{"compound": "Ga2PAs (010) surface", "space_group": "P21/m, #11", "system": "5.9 Å thick film", "method": "PBEsol", "electron affinity [eV]": 4.76}